Simulation summary

| compound | theory | remark | segregation energy relative to the most stable site in bulk Rh (negative = favourable) [eV] |
|---|---|---|---|
| O diffusion along the Σ5 (310)[001] symmetric tilt grain boundary in fcc Rh | PBEsol | the same calculation in r2SCAN missed its lab check | -1.53 |